DFT results

## MnNi2 [C2/m], +0.75% uniaxial strain along [010]
DFT (r2SCAN) results
electronic DOS in a window of about ±0.4 eV centered on the Fermi energy: 1.003 states/eV per atom
maximum atom-resolved spin moment: 3.637 μB

## Co3Al2Se6 [R3]
DFT-PBEsol results
electronic DOS in a window of about ±0.4 eV centered on the Fermi energy: 0.709 states/eV per atom
degree of spin polarisation around E_F: -17.06 %
maximum atom-resolved spin moment: 1.258 μB

## MnFe14Al [Cmmm], +1.5% uniaxial strain along [001], other dimensions held
DFT-PBEsol results
electronic DOS in a window of about ±0.4 eV centered on the Fermi energy: 1.036 states/eV per atom
degree of spin polarisation around E_F: 23.93 %
maximum atom-resolved spin moment: 2.214 μB
axial stress under uniaxial loading (tensile positive): 5.038 GPa

## Ta7Co6 [R-3m]
DFT-PBEsol results
electronic DOS in a window of about ±0.4 eV centered on the Fermi energy: 1.038 states/eV per atom

## ThBi [R-3m]
DFT (LDA) results
electronic DOS in a window of about ±0.4 eV centered on the Fermi energy: 1.123 states/eV per atom

## Ta3MoN2 [P-3m1], P-3m1 order with 25% unlike pairs
DFT (r2SCAN) results
electronic DOS in a window of about ±0.4 eV centered on the Fermi energy: 0.519 states/eV per atom
total-energy difference E − E(ordered P3m1): 1.066 meV/atom

## ZrPt4S7Se3 [P3m1]
rev-vdW-DF2 results
electronic DOS in a window of about ±0.4 eV centered on the Fermi energy: 0.149 states/eV per atom

## V4Ru4Zn3Cu [I4mm]
DFT-PBEsol results
electronic DOS in a window of about ±0.4 eV centered on the Fermi energy: 0.626 states/eV per atom

## Sc4AsTeSe3 [P1], P1 order
DFT (r2SCAN) results
electronic DOS in a window of about ±0.4 eV centered on the Fermi energy: 0.352 states/eV per atom
total-energy difference E − E(ordered Cm): -6.290 meV/atom

## SnTiSe4 [P-42c], on the lattice of SnGeSe4
DFT (r2SCAN) results
electronic DOS in a window of about ±0.4 eV centered on the Fermi energy: 0.148 states/eV per atom

## La4Ni6Au2SiGe7 [I-42m], +2% biaxial strain in the (001) plane, other dimensions held
hybrid DFT (HSE06) results
electronic DOS in a window of about ±0.4 eV centered on the Fermi energy: 0.387 states/eV per atom
strain energy per atom: 10.88 meV/atom
avg. in-plane stress (+ = tension): 4.644 GPa

## TaNbNi2Si2 [Pmn21], at 4 GPa
vdW-DF-cx results
electronic DOS in a window of about ±0.4 eV centered on the Fermi energy: 0.582 states/eV per atom

## Mn3Zn11 [Immm], -3% biaxial strain in the (001) plane
DFT-PBEsol results
electronic DOS in a window of about ±0.4 eV centered on the Fermi energy: 0.510 states/eV per atom
degree of spin polarisation around E_F: -25.09 %
maximum atom-resolved spin moment: 3.120 μB
avg. in-plane stress (+ = tension): -6.866 GPa

## NbRu3O8 [C2/m]
DFT (r2SCAN) results
electronic DOS in a window of about ±0.4 eV centered on the Fermi energy: 0.655 states/eV per atom

## WNbSSe3 [C2/m]
GFN1-xTB (tight binding) results
electronic DOS in a window of about ±0.4 eV centered on the Fermi energy: 0.837 states/eV per atom

## AgCu4 [P42/m]
DFT (r2SCAN) results
electronic DOS in a window of about ±0.4 eV centered on the Fermi energy: 0.272 states/eV per atom

## LuScSe2 [P-3m1]
DFT-PBEsol results
electronic DOS in a window of about ±0.4 eV centered on the Fermi energy: 0.408 states/eV per atom

## Ga5AlN3As3 [P3m1]
LAK results
electronic DOS in a window of about ±0.4 eV centered on the Fermi energy: 0.084 states/eV per atom

## ZrVO4 [P2/c], spins ferromagnetic
DFT-PBEsol results
electronic DOS in a window of about ±0.4 eV centered on the Fermi energy: 0.344 states/eV per atom
degree of spin polarisation around E_F: 95.19 %
maximum atom-resolved spin moment: 0.954 μB

## Ta8Ru3Zn [P4/mmm]
hybrid DFT (HSE06) results
electronic DOS in a window of about ±0.4 eV centered on the Fermi energy: 0.566 states/eV per atom
Hill-averaged shear modulus G_H: 80.34 GPa
Young's modulus E in the Hill approximation: 216.6 GPa
elastic stiffness coefficient c11: 313.6 GPa
elastic stiffness coefficient c12: 253.3 GPa
elastic stiffness coefficient c13: 171.0 GPa

## Ag6BiPO8 [R3]
DFT (LDA) results
electronic DOS in a window of about ±0.4 eV centered on the Fermi energy: 0.459 states/eV per atom

## BiO2 (bismuth dioxide) [P42/mnm], started as Imma
MS-B86bl results
electronic DOS in a window of about ±0.4 eV centered on the Fermi energy: 0.356 states/eV per atom
total energy with respect to the rutile-type structure: -1.45 meV/atom

## Ni5Cu7 [P3m1], +2.4% biaxial strain in the (0001) plane, other dimensions held
vdW-DF2 results
electronic DOS in a window of about ±0.4 eV centered on the Fermi energy: 0.970 states/eV per atom
degree of spin polarisation around E_F: -30.53 %
maximum atom-resolved spin moment: 0.424 μB

## CrRh2 [Pnma]
hybrid DFT (HSE06) results
electronic DOS in a window of about ±0.4 eV centered on the Fermi energy: 0.582 states/eV per atom